Compound & Space group & Case & Theory & Remark & Workfunction [eV] & expt. \\
\hline
VNi2 & - & (001) film, about 8 Å thick, with Pt for the outermost Ni & PBE & - & 5.11 & - \\
Al$_{2}$CuS$_{4}$ & R3m, rhombohedral & freestanding sheet, 1L & LDA & doubtful & 6.84 & - \\
V2CO2 & I-4m2 & sheet, 1 layer & PBE+D3(BJ) & - & 5.32 & - \\
B$_{4}$Mo(110) & Immm, orthorhombic & 12.6 Å thick & PBEsol & - & 5.15 & - \\
C$_{2}$HfSi(11$\bar{2}$0) & R3m, rhombohedral & 4.9 Å thick & LDA & - & 3.74 & - \\
CTe$_{2}$Ti$_{2}$ & I4/mmm, tetragonal & freestanding sheet, layer count 2 & rVV10 & - & 4.67 & - \\
Ti2NbCN2 & Immm & (001) surface, 13.7 Å film & PBEsol & - & 3.24 & - \\
Si$_{4}$TiV(010) & P2$_{1}$/m, monoclinic & 3.6 Å thick & LDA & - & 4.42 & - \\
ThCo2As2 & P4/nmm & (100) surface, 6.2 Å film & PBEsol & - & 3.98 & - \\
GeSb$_{2}$Se$_{2}$Te$_{2}$ & R3m, rhombohedral & freestanding sheet, layer count 2 & LDA & doubtful & 4.75 & - \\
Ga & Cmce & (010) surface, 7.8 Å film & PBE & - & 4.27 & Ga (Cmce): work function 4 eV \\
PdPtSi(100) & I$\bar{4}$m2, tetragonal & 12.1 Å thick & PBEsol & - & 5.07 & - \\
HfSn$_{2}$Te$_{8}$Zr & - & freestanding sheet & r2SCAN & - & 5.32 & - \\
B$_{2}$Sc & - & (11$\bar{2}$0)-cut slab, ca. 11 Å thick & r2SCAN & - & 3.77 & - \\
1T-PtSe$_{2}$ & P$\bar{3}$m1, trigonal & freestanding sheet, layer count 5 & PBE+D3(BJ) & - & 4.71 & - \\
AlCu & R-3m & (11-20) surface, 8.3 Å film & LDA & - & 4.58 & - \\
TaNbN & P3m1 & (11-20) surface, 7.7 Å film & r2SCAN & - & 3.62 & - \\
HfNb$_{2}$(11$\bar{2}$0) & P$\bar{3}$m1, trigonal & 7.1 Å thick & r2SCAN+rVV10 & - & 4.71 & - \\
Ti2Cl3Br3 & R3 & sheet, 1 layer & PBE+D3(BJ) & doubtful & 5.18 & - \\
Mo$_{3}$Nb$_{2}$(110) & C2/m, monoclinic & 12.7 Å thick & optB88-vdW & - & 4.25 & - \\
AsCr(010) & Pnma, orthorhombic & 3.6 Å thick & PBE & - & 5.06 & - \\
AuCoSi$_{2}$(100) & Pmn2$_{1}$, orthorhombic & 3.5 Å thick & PBEsol & - & 4.89 & - \\
HfPdSi & Pnma & (001) surface, 15.0 Å film & LDA & - & 3.80 & - \\
L21 Co$_{2}$SnV(110) & - & 4.2 Å thick & r2SCAN & doubtful & 4.50 & - \\
Cu3Al2 & C2/m & (100) surface, 7.1 Å film & PBE & - & 4.40 & - \\
VO2 & - & (100) film, about 11 Å thick & LDA & - & 6.18 & - \\
PtCuAl4 & P4/mmm & (101) surface, 6.7 Å film & LDA & - & 4.38 & - \\
beta-Bi$_{2}$Pd & - & freestanding sheet, layer count 4 & vdW-DF-cx & - & 3.72 & - \\
monoclinic CoGe & C2/m & (100) surface, 17.1 Å film & PBE & - & 4.46 & - \\
AgCuSn(001) & I4/mmm, tetragonal & 12.8 Å thick & r2SCAN & - & 4.36 & - \\
ZrSi2-type HfSi$_{2}$(100) & - & 5.5 Å thick & r2SCAN & - & 4.64 & HfSi2 (Cmcm): work function 4.51 eV (298 K) \\
FeB-type HfSi(001) & Pnma, orthorhombic & 10.4 Å thick & WC & - & 4.21 & - \\